Calculated properties

Within r2SCAN, Ca₂LaTaO₆ [R3̄] is found to have a computed E_g of 4.31 eV. AsOF [P2₁] was studied in r2SCAN+D3(BJ), where its softest optical mode frequency at q = 0 (negative if unstable) equals 77.17 cm⁻¹. Within AM05, HfWSi₂C₄ [P3m1] is found to have a formation energy of 0.14 eV per atom. SrVNO2 [P4mm] was studied in r2SCAN (remark: doubtful), where its harmonic average of the effective mass of holes over crystal directions equals 1.433 m0.